{"compound": "TiNi3Si4", "space_group": "Pmc21", "method": "DFT (r2SCAN)", "density of states within about 0.4 eV of the Fermi energy [states/eV per atom]": 0.408}
{"compound": "Mg5Y", "space_group": "R32", "system": "neutral C interstitial defect, Mg-rich case, periodic cell with 24 atoms", "method": "DFT (r2SCAN)", "defect formation enthalpy ΔHf [eV]": 0.36}
{"compound": "YPt2Cu2", "space_group": "I4/mmm", "system": "neutral Cu interstitial, 25-atom cell, from the pure elements", "method": "PET-OMAD-S (machine-learned potential)", "defect formation enthalpy ΔHf [eV]": 0.32}
{"compound": "ScMoO2", "space_group": "R-3m", "method": "DFT-PBEsol", "average volume per atom [A^3/atom]": 12.4}
{"compound": "NbBSe", "space_group": "R-3m", "method": "r2SCAN+D3(BJ)", "average volume per atom [A^3/atom]": 15.0}
{"compound": "stannite Cu2ZnGeSe4", "space_group": "I-42m", "system": "Fe-for-Zn substitution, site fraction 1/4", "method": "MN15", "calculated max. energy gap near EF [eV]": 2.426, "calculated energy gap between occupied and unoccupied states [eV]": 2.426, "net spin magnetic moment per cell [Bohr magnetons]": 4, "largest local spin magnetic moment μ_spin [Bohr magnetons]": 3.493, "observed": "undoped Cu2ZnGeSe4 (phase not stated): band gap 1.6 eV (direct)"}
{"compound": "CaLaYAg", "space_group": "P4mm", "system": "(110) surface, 12.8 Å film", "method": "GAM", "calculated energy band gap [eV]": 0.00}
{"compound": "CaNi4O8", "space_group": "R-3m", "system": "Fe-for-Ni substitution (site 1 of 2), site fraction 1/8", "method": "BEEF-vdW", "net spin magnetic moment per cell [Bohr magnetons]": 2.081, "largest local spin magnetic moment μ_spin [Bohr magnetons]": 1.517}